First-principles data

* InAsO₄ (space group No. 65): DFT-r2SCAN energy of formation -1.44 eV/atom; vs experimental value: InAsO4 (phase not stated): formation enthalpy = -233.8 kcal/mol (298 K)
* Al₆CuBa (space group No. 123): SOGGA (remark: without LO-TO splitting) top optical phonon 396 cm-1